Calculated properties

With AMSET without the carriers' screening of phonons (r2SCAN's bands fitted to HSE06's, with spin-orbit coupling), we obtain for orthorhombic GeS an AMSET-calculated electron mobility μe at 300 K of 73 cm²/(V s), an AMSET power factor at 300 K and optimal electron doping of 25.2 μW/(cm K²), a Seebeck coefficient calculated with AMSET at 300 K and an electron concentration of 10¹⁹ cm⁻³ of -360 μV K⁻¹, a ZT at optimal n-type doping (T = 300 K, assumed κL) of 0.52, a second-best-axis μn at 300 K computed with AMSET of 72 cm²/(V s) and an electron POP scattering rate at 300 K (undoped crystal) of 42.1 per ps.

With AMSET in r2SCAN with spin-orbit coupling, we obtain for Ba2NF (R-3m, No. 166) (temperature: 300, carriers: electrons, doping: 19) an AMSET-calculated electron mobility μe at 300 K of 18 cm²/(V s), a Seebeck coefficient calculated with AMSET at 300 K and an electron concentration of 10¹⁹ cm⁻³ of -270 μV K⁻¹ and an AMSET power factor at 300 K and optimal electron doping of 19.2 μW/(cm K²).

With AMSET without the carriers' screening of phonons (r2SCAN's bands fitted to HSE06's, with spin-orbit coupling), we obtain for chalcopyrite GaAgS2 an AMSET-calculated electron mobility μe at 300 K of 318 cm²/(V s), an AMSET power factor at 300 K and optimal electron doping of 3.0 μW/(cm K²), a Seebeck coefficient calculated with AMSET at 300 K and an electron concentration of 10¹⁹ cm⁻³ of -115 μV K⁻¹, a ZT at optimal n-type doping (T = 300 K, assumed κL) of 0.08, a second-best-axis μn at 300 K computed with AMSET of 301 cm²/(V s) and an electron POP scattering rate at 300 K (undoped crystal) of 23.2 per ps.

Calculations on CuCdVO4 (Cmcm) with AMSET without the carriers' screening of phonons (r2SCAN's bands fitted to HSE06's, with spin-orbit coupling) yield an AMSET-calculated electron mobility μe at 300 K of 1 cm²/(V s), an AMSET power factor at 300 K and optimal electron doping of 2.2 μW/(cm K²), a Seebeck coefficient calculated with AMSET at 300 K and an electron concentration of 10¹⁹ cm⁻³ of -555 μV K⁻¹, a ZT at optimal n-type doping (T = 300 K, assumed κL) of 0.07, a second-best-axis μn at 300 K computed with AMSET of 0.0 cm²/(V s) and an electron POP scattering rate at 300 K (undoped crystal) of 375.1 per ps.

With AMSET without the carriers' screening of phonons (r2SCAN's bands fitted to HSE06's, with spin-orbit coupling), we obtain for InAgTeSe (I212121, No. 24) (temperature: 300, bands: hse06, carriers: electrons, doping: 19) an AMSET-calculated electron mobility μe at 300 K of 994 cm²/(V s), a second-best-axis μn at 300 K computed with AMSET of 997 cm²/(V s), a POP share of the total electron scattering rate at 300 K (pure crystal) of 95 %, an electron POP scattering rate at 300 K (undoped crystal) of 17.1 per ps, an electron drift mobility μ computed using AMSET at a carrier density of 10¹⁹ cm⁻³ and 300 K of 425 cm²/(V s) and an AMSET n-type conductivity at 300 K for n = 10¹⁹ cm⁻³ of 682 S/cm.

Calculations on GaLaSe2 (Pm, No. 6) with AMSET without the carriers' screening of phonons (r2SCAN's bands fitted to HSE06's, with spin-orbit coupling) yield an AMSET-calculated electron mobility μe at 300 K of 64 cm²/(V s), an AMSET power factor at 300 K and optimal electron doping of 7.3 μW/(cm K²), a Seebeck coefficient calculated with AMSET at 300 K and an electron concentration of 10¹⁹ cm⁻³ of -255 μV K⁻¹, a ZT at optimal n-type doping (T = 300 K, assumed κL) of 0.19, a second-best-axis μn at 300 K computed with AMSET of 67 cm²/(V s) and an electron POP scattering rate at 300 K (undoped crystal) of 58.8 per ps.

Calculations on Bi3ScO6 (R-3) with AMSET without the carriers' screening of phonons (r2SCAN's bands fitted to HSE06's, with spin-orbit coupling) yield an AMSET-calculated electron mobility μe at 300 K of 11 cm²/(V s), an AMSET power factor at 300 K and optimal electron doping of 1.9 μW/(cm K²), a Seebeck coefficient calculated with AMSET at 300 K and an electron concentration of 10¹⁹ cm⁻³ of -305 μV K⁻¹, a ZT at optimal n-type doping (T = 300 K, assumed κL) of 0.05, a second-best-axis μn at 300 K computed with AMSET of 13 cm²/(V s) and an electron POP scattering rate at 300 K (undoped crystal) of 100.6 per ps.

With AMSET in r2SCAN, we obtain for Li2Si2O5 (Ccc2, No. 37) (temperature: 300, carriers: electrons, doping: 19) an AMSET-calculated electron mobility μe at 300 K of 93 cm²/(V s), a Seebeck coefficient calculated with AMSET at 300 K and an electron concentration of 10¹⁹ cm⁻³ of -205 μV K⁻¹ and an AMSET power factor at 300 K and optimal electron doping of 3.2 μW/(cm K²).

With AMSET in r2SCAN with spin-orbit coupling, we obtain for ilmenite-type ZnGeO3 (R-3) (temperature: 300, carriers: electrons, doping: 19) an AMSET-calculated electron mobility μe at 300 K of 220 cm²/(V s), a Seebeck coefficient calculated with AMSET at 300 K and an electron concentration of 10¹⁹ cm⁻³ of -110 μV K⁻¹ and an AMSET power factor at 300 K and optimal electron doping of 3.3 μW/(cm K²).

Calculations on ScY2N3 (P-3m1, No. 164) with AMSET without the carriers' screening of phonons (r2SCAN's bands fitted to HSE06's, with spin-orbit coupling) yield an AMSET-calculated electron mobility μe at 300 K of 546 cm²/(V s), an AMSET power factor at 300 K and optimal electron doping of 20.9 μW/(cm K²), a Seebeck coefficient calculated with AMSET at 300 K and an electron concentration of 10¹⁹ cm⁻³ of -188 μV K⁻¹, a ZT at optimal n-type doping (T = 300 K, assumed κL) of 0.56, a second-best-axis μn at 300 K computed with AMSET of 540 cm²/(V s) and an electron POP scattering rate at 300 K (undoped crystal) of 12.4 per ps.

With AMSET without the carriers' screening of phonons (r2SCAN's bands fitted to HSE06's, with spin-orbit coupling), we obtain for ZnCu2SiTe2S2 (C2, No. 5) an AMSET-calculated electron mobility μe at 300 K of 465 cm²/(V s), an AMSET power factor at 300 K and optimal electron doping of 11.4 μW/(cm K²), a Seebeck coefficient calculated with AMSET at 300 K and an electron concentration of 10¹⁹ cm⁻³ of -182 μV K⁻¹, a ZT at optimal n-type doping (T = 300 K, assumed κL) of 0.25, a second-best-axis μn at 300 K computed with AMSET of 470 cm²/(V s) and an electron POP scattering rate at 300 K (undoped crystal) of 15.0 per ps.

Calculations on Ga2SiTe (I-42d, No. 122) (temperature: 300, bands: hse06, carriers: electrons, doping: 19) with AMSET without the carriers' screening of phonons (r2SCAN's bands fitted to HSE06's, with spin-orbit coupling) yield an AMSET-calculated electron mobility μe at 300 K of 230 cm²/(V s), a second-best-axis μn at 300 K computed with AMSET of 285 cm²/(V s), a POP share of the total electron scattering rate at 300 K (pure crystal) of 87 %, an electron POP scattering rate at 300 K (undoped crystal) of 16.0 per ps, an electron drift mobility μ computed using AMSET at a carrier density of 10¹⁹ cm⁻³ and 300 K of 126 cm²/(V s) and an AMSET n-type conductivity at 300 K for n = 10¹⁹ cm⁻³ of 202 S/cm.

With AMSET without the carriers' screening of phonons (r2SCAN's bands fitted to HSE06's, with spin-orbit coupling), we obtain for ScCuBa2O4 (P4/mmm, No. 123) an AMSET-calculated electron mobility μe at 300 K of 7 cm²/(V s), an AMSET power factor at 300 K and optimal electron doping of 2.0 μW/(cm K²), a Seebeck coefficient calculated with AMSET at 300 K and an electron concentration of 10¹⁹ cm⁻³ of -348 μV K⁻¹, a ZT at optimal n-type doping (T = 300 K, assumed κL) of 0.06, a second-best-axis μn at 300 K computed with AMSET of 7 cm²/(V s) and an electron POP scattering rate at 300 K (undoped crystal) of 170.1 per ps.

With AMSET in r2SCAN, we obtain for α-AlLiO2 (R-3m, No. 166) (temperature: 300, carriers: electrons, doping: 19) an AMSET-calculated electron mobility μe at 300 K of 128 cm²/(V s), a Seebeck coefficient calculated with AMSET at 300 K and an electron concentration of 10¹⁹ cm⁻³ of -187 μV K⁻¹ and an AMSET power factor at 300 K and optimal electron doping of 4.6 μW/(cm K²).

Calculations on TeSe5 (C2, No. 5) with AMSET without the carriers' screening of phonons (r2SCAN's bands fitted to HSE06's, with spin-orbit coupling) yield an AMSET-calculated electron mobility μe at 300 K of 336 cm²/(V s), a Seebeck coefficient calculated with AMSET at 300 K and an electron concentration of 10¹⁹ cm⁻³ of -174 μV K⁻¹, a second-best-axis μn at 300 K computed with AMSET of 286 cm²/(V s), an electron POP scattering rate at 300 K (undoped crystal) of 13.4 per ps, a POP share of the total electron scattering rate at 300 K (pure crystal) of 59 % and an AMSET n-type conductivity at 300 K for n = 10¹⁹ cm⁻³ of 344 S/cm.

With AMSET without the carriers' screening of phonons (r2SCAN's bands fitted to HSE06's, with spin-orbit coupling), we obtain for Zn2GeS4 (I-42m, No. 121) an AMSET-calculated electron mobility μe at 300 K of 137 cm²/(V s), an AMSET power factor at 300 K and optimal electron doping of 2.2 μW/(cm K²), a Seebeck coefficient calculated with AMSET at 300 K and an electron concentration of 10¹⁹ cm⁻³ of -144 μV K⁻¹, a ZT at optimal n-type doping (T = 300 K, assumed κL) of 0.06, a second-best-axis μn at 300 K computed with AMSET of 142 cm²/(V s) and an electron POP scattering rate at 300 K (undoped crystal) of 41.5 per ps.

Calculations on SnBeK2Te4 (I-42m, No. 121) with AMSET without the carriers' screening of phonons (r2SCAN's bands fitted to HSE06's, with spin-orbit coupling) yield an AMSET-calculated electron mobility μe at 300 K of 31 cm²/(V s), an AMSET power factor at 300 K and optimal electron doping of 2.3 μW/(cm K²), a Seebeck coefficient calculated with AMSET at 300 K and an electron concentration of 10¹⁹ cm⁻³ of -220 μV K⁻¹, a ZT at optimal n-type doping (T = 300 K, assumed κL) of 0.06, a second-best-axis μn at 300 K computed with AMSET of 38 cm²/(V s) and an electron POP scattering rate at 300 K (undoped crystal) of 104.2 per ps.

With AMSET without the carriers' screening of phonons (r2SCAN's bands fitted to HSE06's, with spin-orbit coupling), we obtain for AgTl3Te2 (P21/c, No. 14) an AMSET-calculated electron mobility μe at 300 K of 276 cm²/(V s), an AMSET power factor at 300 K and optimal electron doping of 18.9 μW/(cm K²), a Seebeck coefficient calculated with AMSET at 300 K and an electron concentration of 10¹⁹ cm⁻³ of -146 μV K⁻¹, a ZT at optimal n-type doping (T = 300 K, assumed κL) of 0.26, a second-best-axis μn at 300 K computed with AMSET of 275 cm²/(V s) and an electron POP scattering rate at 300 K (undoped crystal) of 36.2 per ps.

With AMSET in r2SCAN, we obtain for calcite LuBO3 (R-3c) (temperature: 300, carriers: electrons, doping: 19) an AMSET-calculated electron mobility μe at 300 K of 32 cm²/(V s), a Seebeck coefficient calculated with AMSET at 300 K and an electron concentration of 10¹⁹ cm⁻³ of -172 μV K⁻¹ and an AMSET power factor at 300 K and optimal electron doping of 3.1 μW/(cm K²).

With AMSET without the carriers' screening of phonons (r2SCAN's bands fitted to HSE06's, with spin-orbit coupling), we obtain for TlSbP2S6 (P21) an AMSET-calculated electron mobility μe at 300 K of 5 cm²/(V s), an AMSET power factor at 300 K and optimal electron doping of 1.5 μW/(cm K²), a Seebeck coefficient calculated with AMSET at 300 K and an electron concentration of 10¹⁹ cm⁻³ of -320 μV K⁻¹, a ZT at optimal n-type doping (T = 300 K, assumed κL) of 0.04, a second-best-axis μn at 300 K computed with AMSET of 4 cm²/(V s) and an electron POP scattering rate at 300 K (undoped crystal) of 280.5 per ps.

Calculations on ordered BeTe0.75Se0.25 (P-43m, No. 215) (temperature: 300, carriers: electrons, doping: 19) with AMSET, without screening, in r2SCAN with spin-orbit coupling yield an AMSET-calculated electron mobility μe at 300 K of 384 cm²/(V s), a Seebeck coefficient calculated with AMSET at 300 K and an electron concentration of 10¹⁹ cm⁻³ of -251 μV K⁻¹ and an AMSET power factor at 300 K and optimal electron doping of 13.5 μW/(cm K²).

Calculations on Nb2Ni3Se8 (Pbam) (temperature: 300, bands: hse06, carriers: electrons, doping: 19) with AMSET without the carriers' screening of phonons (r2SCAN's bands fitted to HSE06's, with spin-orbit coupling) yield an AMSET-calculated electron mobility μe at 300 K of 364 cm²/(V s), a second-best-axis μn at 300 K computed with AMSET of 292 cm²/(V s), a POP share of the total electron scattering rate at 300 K (pure crystal) of 90 %, an electron POP scattering rate at 300 K (undoped crystal) of 9.4 per ps, an electron drift mobility μ computed using AMSET at a carrier density of 10¹⁹ cm⁻³ and 300 K of 178 cm²/(V s) and an AMSET n-type conductivity at 300 K for n = 10¹⁹ cm⁻³ of 285 S/cm.

With AMSET without the carriers' screening of phonons (r2SCAN's bands fitted to HSE06's, with spin-orbit coupling), we obtain for chalcopyrite GaCuTe2 (I-42d, No. 122) (temperature: 300, bands: hse06, carriers: electrons, doping: 19) an AMSET-calculated electron mobility μe at 300 K of 1376 cm²/(V s), a second-best-axis μn at 300 K computed with AMSET of 1343 cm²/(V s), a POP share of the total electron scattering rate at 300 K (pure crystal) of 86 %, an electron POP scattering rate at 300 K (undoped crystal) of 7.3 per ps, an electron drift mobility μ computed using AMSET at a carrier density of 10¹⁹ cm⁻³ and 300 K of 361 cm²/(V s) and an AMSET n-type conductivity at 300 K for n = 10¹⁹ cm⁻³ of 579 S/cm.

Calculations on La2PbTe4 (C2/m, No. 12) with AMSET without the carriers' screening of phonons (r2SCAN's bands fitted to HSE06's, with spin-orbit coupling) yield an AMSET-calculated electron mobility μe at 300 K of 34 cm²/(V s), an AMSET power factor at 300 K and optimal electron doping of 3.9 μW/(cm K²), a Seebeck coefficient calculated with AMSET at 300 K and an electron concentration of 10¹⁹ cm⁻³ of -240 μV K⁻¹, a ZT at optimal n-type doping (T = 300 K, assumed κL) of 0.10, a second-best-axis μn at 300 K computed with AMSET of 48 cm²/(V s) and an electron POP scattering rate at 300 K (undoped crystal) of 125.1 per ps.